DFT results

rVV10 predicts that TaPtSi₂ [No. 31] has an average DOS within approximately ±0.2 eV of the Fermi level of 0.532 states/eV per atom.